[DFT (PBEsol)] HfZrSiGeO8 [I-4] (remark: doubtful: it includes the strain energy of another functional's geometry): mixing enthalpy with respect to I-4 HfZrGe2O8 and I-4 HfZrSi2O8 = 4.925 meV/atom